Calculated properties

tetragonal TlCsSe (P4/nmm, no. 129) was studied in r2SCAN+rVV10, where its effective mass of electrons in the (001) plane equals 0.75 mₑ and its m_e* along c equals 0.31 mₑ.

M'-dysprosium orthotantalate was studied in r2SCAN, where its electron effective mass in a direction tilted 37 degrees from the c axis equals 1.3 mₑ, its effective mass of electrons at an angle of 37° to the normal of the (100) plane equals 2.4 mₑ and its electron m* (∥ b) equals 2.6 mₑ.

trigonal Cu3FrS2 (P-3m1, no. 164) was studied in r2SCAN+rVV10, where its effective mass of electrons in the (001) plane equals 0.39 mₑ and its m_e* along c equals 0.64 mₑ.

Mg14ZnCrO16 (Pmmm) was studied in r2SCAN+U, where its conduction-band effective mass along a equals 0.87 mₑ, its m_e* along c equals 11 mₑ and its electron m* (∥ b) equals 18 mₑ.

Within r2SCAN+rVV10, monoclinic C4H4O4N2 (P2_1/c, no. 14) is found to have a conduction-band effective mass at 2° from the normal to the (001) plane of 2.3 mₑ, a conduction-band effective mass at 2° from the a axis of 2.5 mₑ and an electron m* (∥ b) of 4.2 mₑ.

InNbO4 (C2/m) was studied in r2SCAN, where its electron m* (∥ b) equals 0.94 mₑ, its conduction-band effective mass at 25° from the normal to the (001) plane equals 11 mₑ and its conduction-band effective mass at 25° from the a axis equals 38 mₑ.

Sr2CaTeO6 (P21/c) was studied in r2SCAN, where its electron m* (∥ b) equals 0.52 mₑ, its effective mass of electrons at an angle of 20° to the normal of the (100) plane equals 0.56 mₑ and its electron effective mass in a direction tilted 20 degrees from the c axis equals 0.57 mₑ.

Within r2SCAN, orthorhombic RhAsSe (Pca2_1, no. 29) is found to have a m_e* along c of 0.36 mₑ, a conduction-band effective mass along a of 0.47 mₑ and an electron m* (∥ b) of 0.66 mₑ.